Simulation summary

- Pd3Ti2Ta2O12 [C2/m]: r2SCAN+U E_f -2.31 eV per atom
- K₄Sr₄BiV₃O₁₆ [P1], element: O: r2SCAN+U O vacancy formation energy E_vac at the surface -0.16 eV
- Ba2NiPtO6 [P-3m1]: r2SCAN+U, with faces that a learned potential relaxed and DFT didn't formation energy of a 5 nm nanoparticle from MLIP-relaxed slabs (no DFT relaxation) -1.721 eV per atom
- KSr₂ThRhZn₃ [P3m1]: r²SCAN magnetic moment 0.00 μB per atom
- RaZn3Se4 [P3121]: r2SCAN+rVV10 shear modulus 25 GPa, Young's modulus E 65 GPa
- niobium disulfide (NbS₂) [I4/mcm], (001) slab: r²SCAN surface energy per unit area 0.04 J/m²
- Sc₃AlO₆ [R3]: HSE06 magnetic moment 0.00 μB per atom
- TlNi₁₅CrSi₇O₃₂ [R3m]: r2SCAN+U E_f -1.96 eV per atom
- Nb₁₆N₁₇ [I-4m2]: PBEsol B0 336 GPa
- ZnGaIO6 [P321]: r2SCAN+rVV10 B0 166 GPa
- Ba₄Zn₄Ge₁₉ [R3c], phosphorus-on-germanium substitution (P_Ge): a hydrogen-like model (on r2SCAN's band mass) (remark: a hydrogen-like estimate) donor ionization energy 0.01 eV, trap depth of the deepest defect level, relative to the nearest band edge 0.01 eV
- Pb₄B₆O₁₃ [I-43m]: HSE06 E_f -1.92 eV per atom
- calcium indium sulfide (CaIn₂S₄) [R-3m]: HSE06+D3 E_f -1.17 eV per atom
- Dy₃CdO₂(BH₄)₂Br₄F [P3]: r²SCAN E_f -1.50 eV per atom
- SmOBr [P4/nmm]: DD-r2SCANH (remark: 4f levels left out) calculated bandgap energy 6.78 eV
- LiAgMg₂Pd(PO₄)₂(SO₄) [C2/c], (110) slab: r2SCAN+rVV10 surface energy per unit area 0.79 J/m²
- NbCoRu(11-20) slab [P6₃/mmc]: RPA, on RPBE's structures E_ads(H) from the RPA -0.79 eV
- Ru₈Al₃Ge₄Si₃ [R-3m]: r²SCAN magnetic moment 0.00 μB per atom
- Zn₃InGaO₆ [R3m]: r²SCAN ρ 6.13 g/cm^3, atomization energy per atom 4.22 eV per atom
- CaCN2 [R-3m]: r²SCAN E_f -1.03 eV per atom; vs lab value: formation enthalpy = -84 kcal/mol (298 K)
- Al2SeO6 [P42/mnm]: r²SCAN calculated smallest direct gap 2.17 eV
- WP6O9 [P63/mmc]: HSE06 calculated bandgap energy 2.93 eV
- LaRu₂Ge₂ [I4/mmm]: r²SCAN calculated bandgap energy 0.00 eV
- Sm₂Ni₂I [P6₃/mmc]: a learned potential, on slabs that it relaxed and DFT didn't ⟨γ⟩_Wulff (MLIP-relaxed slabs, not DFT-relaxed) 0.76 J/m², area fraction of the dominant facet family in the Wulff shape (MLIP-relaxed slabs, no DFT relaxation) 35 %, flatness of the Wulff construction from slabs optimized with a machine-learned interatomic potential and not with DFT 1.93, equilibrium crystal shape (ECS) elongation from MLFF-relaxed slabs without DFT relaxation 1, Wulff particle sphericity Ψ (surface slabs relaxed by a machine-learning force field, not DFT) 0.89